DFT results

[r2SCAN meta-GGA] KB5C (space group P4mm, No. 99): ρ_calc = 2.49 g cm⁻³, energy relative to competing phases = -57 meV/atom, cohesion energy = 5.83 eV/atom
[r2SCAN meta-GGA] NbGeSb (space group P4/nmm, No. 129): ρ_calc = 8.32 g cm⁻³, cohesion energy = 4.66 eV/atom, Fermi-level density of states = 0.23 per eV per atom
[r2SCAN meta-GGA] Ag2Al4AsPS4 (space group Pmc2_1, No. 26): ρ_calc = 3.60 g cm⁻³, energy relative to competing phases = 35 meV/atom, cohesion energy = 4.00 eV/atom
[SCAN] ThMn2SiC (space group Cmcm): ρ_calc = 8.19 g cm⁻³, Fermi-level density of states = 0.13 per eV per atom
[r2SCAN meta-GGA] Ca12Ga8Al3SbSi12N36 (space group P1, No. 1): ρ_calc = 3.97 g cm⁻³, cohesion energy = 5.23 eV/atom
[r2SCAN+rVV10] iridium disulfide (IrS2) (space group Pnma, No. 62): ρ_calc = 7.81 g cm⁻³, energy relative to competing phases = 188 meV/atom, cohesion energy = 4.93 eV/atom, Fermi-level density of states = 0.57 per eV per atom [experiment: IrS2 (orthorhombic, Pnma): density = 8.43 g/cm³]
[r2SCAN+rVV10] CsSc18Te21 (space group P-62m): ρ_calc = 5.12 g cm⁻³, energy relative to competing phases = 25 meV/atom, cohesion energy = 4.63 eV/atom, Fermi-level density of states = 0.41 per eV per atom
[r2SCAN meta-GGA] TiCoGa5 (space group P4/mbm, No. 127): ρ_calc = 7.07 g cm⁻³, energy relative to competing phases = 138 meV/atom, cohesion energy = 3.56 eV/atom, Fermi-level density of states = 0.41 per eV per atom
[r2SCAN meta-GGA] Ba32Y15AgO48F16 (space group Cm): ρ_calc = 5.52 g cm⁻³, energy relative to competing phases = 9 meV/atom, cohesion energy = 5.90 eV/atom
[r2SCAN+rVV10] KBaFeS4 (space group Pnma, No. 62): ρ_calc = 3.39 g cm⁻³, energy relative to competing phases = 146 meV/atom, cohesion energy = 4.08 eV/atom, Fermi-level density of states = 0.28 per eV per atom
[r2SCAN+rVV10] K28H26O (space group Cm, No. 8): ρ_calc = 1.52 g cm⁻³, energy relative to competing phases = 14 meV/atom, cohesion energy = 1.97 eV/atom
[r2SCAN meta-GGA] NiRu2Al3 (space group P-3m1, No. 164): ρ_calc = 7.43 g cm⁻³, energy relative to competing phases = 6 meV/atom, cohesion energy = 5.45 eV/atom, Fermi-level density of states = 0.21 per eV per atom
[GGA-PBEsol] UCo2B2 (space group I4/mmm, No. 139): ρ_calc = 11.72 g cm⁻³, energy relative to competing phases = 70 meV/atom, Fermi-level density of states = 0.85 per eV per atom
[r2SCAN meta-GGA] RhPt2Sn4 (space group R-3m, No. 166): ρ_calc = 10.98 g cm⁻³, energy relative to competing phases = 32 meV/atom, cohesion energy = 4.72 eV/atom, Fermi-level density of states = 0.34 per eV per atom
[r2SCAN meta-GGA] LiBa32Y16O48F15 (space group Cm, No. 8): ρ_calc = 5.43 g cm⁻³, energy relative to competing phases = 16 meV/atom, cohesion energy = 5.93 eV/atom
[r2SCAN meta-GGA] AgMg6AlSn8(BO3)16 (space group R-3, No. 148): ρ_calc = 4.65 g cm⁻³, energy relative to competing phases = 26 meV/atom, cohesion energy = 5.91 eV/atom
[r2SCAN meta-GGA] ScPtP (space group P6_3mc, No. 186): ρ_calc = 8.85 g cm⁻³, cohesion energy = 5.69 eV/atom, Fermi-level density of states = 0.37 per eV per atom
[r2SCAN meta-GGA] W3Mo3C4 (space group P63cm), no spin: ρ_calc = 12.65 g cm⁻³, cohesion energy = 7.11 eV/atom, Fermi-level density of states = 0.385 per eV per atom
[r2SCAN meta-GGA] La2GaIrO6 (space group P2_1/c, No. 14): ρ_calc = 8.57 g cm⁻³, energy relative to competing phases = 41 meV/atom, cohesion energy = 6.06 eV/atom
[r2SCAN+rVV10] RaPo (space group Fm-3m, No. 225): ρ_calc = 7.28 g cm⁻³, energy relative to competing phases = -265 meV/atom, cohesion energy = 3.81 eV/atom
[r2SCAN meta-GGA] Zr3O (space group P6_322, No. 182): ρ_calc = 6.70 g cm⁻³, energy relative to competing phases = 7 meV/atom, cohesion energy = 6.49 eV/atom, Fermi-level density of states = 0.69 per eV per atom
[r2SCAN meta-GGA] Hg2Al2Hf9N6 (space group P-3m1, No. 164): ρ_calc = 12.66 g cm⁻³, energy relative to competing phases = 33 meV/atom, cohesion energy = 6.26 eV/atom, Fermi-level density of states = 0.25 per eV per atom
[r2SCAN+rVV10] PbS3 (space group P21/m): ρ_calc = 4.95 g cm⁻³, energy relative to competing phases = 83 meV/atom, cohesion energy = 3.31 eV/atom
[r2SCAN meta-GGA] NaPt4CdB2 (space group I-42m, No. 121): ρ_calc = 10.42 g cm⁻³, energy relative to competing phases = 79 meV/atom, cohesion energy = 5.02 eV/atom, Fermi-level density of states = 0.22 per eV per atom
[r2SCAN meta-GGA] AgAu5 (space group R32, No. 155): ρ_calc = 17.27 g cm⁻³, cohesion energy = 3.36 eV/atom, Fermi-level density of states = 0.278 per eV per atom
[r2SCAN+U+rVV10] NaNi2AlO6 (space group P2/m, No. 10): ρ_calc = 3.96 g cm⁻³, energy relative to competing phases = 64 meV/atom
[r2SCAN+rVV10] Cu2SiSe2S (space group Cmc21): ρ_calc = 4.97 g cm⁻³, energy relative to competing phases = 30 meV/atom, cohesion energy = 3.99 eV/atom
[r2SCAN meta-GGA] bismuth oxide (Bi2O3) (space group Pbcn, No. 60): ρ_calc = 8.77 g cm⁻³, energy relative to competing phases = 7 meV/atom, cohesion energy = 3.89 eV/atom [experiment: Bi2O3 (P21/c): cohesive energy = 1735.6 kJ/mol (298.15 K, enthalpy of atomisation at 298 K); Bi2O3 (α, P21/c): density = 9.2 g/cm³ (directly measured density)]
[r2SCAN meta-GGA] Mn6Sn2B (space group Fm-3m, No. 225): ρ_calc = 7.06 g cm⁻³, energy relative to competing phases = 64 meV/atom, cohesion energy = 3.64 eV/atom, Fermi-level density of states = 0.56 per eV per atom
[r2SCAN meta-GGA] Sc5Zr2N9 (space group P4/mmm, No. 123): ρ_calc = 4.56 g cm⁻³, energy relative to competing phases = 72 meV/atom, cohesion energy = 6.49 eV/atom, Fermi-level density of states = 0.23 per eV per atom
[r2SCAN meta-GGA] CaHfN2 (space group I4_1/amd, No. 141): ρ_calc = 7.97 g cm⁻³, cohesion energy = 6.24 eV/atom
[r2SCAN+rVV10] NaGeSi2BO8 (space group P-1, No. 2): ρ_calc = 3.23 g cm⁻³, energy relative to competing phases = 33 meV/atom, cohesion energy = 5.98 eV/atom